Simulation summary

When an M-phase (P21/c) HfO2 (001) film with 6 layers of metal ions and vacuum on both sides (2×1 cell, bare, doped with 1 Ti for Hf per 53 Å² cell, dopants in the outermost cation layer) is calculated with one-shot HSE06 on r²SCAN+rVV10 orbitals and geometries (remark: the same calculation in r2SCAN+rVV10 missed its lab check), the dopant segregation energy from the center of the film (negative when segregation is favored) is -0.564 eV per Ti.
We ran PBEsol on r²SCAN+rVV10 geometries on a substrate-free ZrO2 film 6 cation layers thick, cut parallel to the (101) plane of the tetragonal P42/nmc crystal (indexed on a 3.6 × 3.6 × 5.2 Å cell, bare, doped with 1 Ti for Zr per 45 Å² cell, dopants in the second cation layer) (remark: the same calculation in r2SCAN+rVV10 missed its lab check) and found that its dopant segregation energy from the center of the film (negative when segregation is favored) is -0.120 eV per Ti.